Computed values

compound	symmetry	system	method	result	expt.
galena (PbS)	#225	substitutional selenium on the sulfur site (Se$_{\mathrm{S}}$), 1 out of 16	DFT (PBE)	lattice constant a 6.027 Å; mean distance from the doped site to its 6 nearest neighbours 3.059 Å; change in volume per atom 0.680 %	-
wurtzite MgTe	-	(10$\bar{1}$0) surface, film thickness 12.0 Å	PBE+D3(BJ)	calculated smallest direct gap 2.434 eV	bulk MgTe (β, wurtzite, P63mc): band gap 3.49 eV (direct)
YLa$_3$Ge$_2$I$_4$	#6	-	PBEsol0	calculated band gap 1.3 eV	-
Ga$_2$InSb$_3$	#8	(010) surface, film thickness 20.2 Å	r2SCAN meta-GGA	ionization potential 4.7 eV	-
GeSb$_2$Te$_4$	#160	-	r2SCAN meta-GGA	calculated band gap 0.3 eV	-
LuTe	#194	-	DFT (PBEsol)	lattice constant a 4.000 Å; lattice constant c 7.638 Å; density 9.497 g/cm³; mean distance to the nearest neighbour 2.996 Å; shortest distance between two atoms 2.996 Å	-
Si$_3$N$_4$	-	(0001) surface slab, ~7 Å thick	DFT (PBE)	electron affinity 3.8 eV	-
ordered Si$_{1.5}$Ge$_{0.5}$C	#20	(110) surface, film thickness 9.1 Å	HSE06@PBE	electron affinity 4.0 eV	-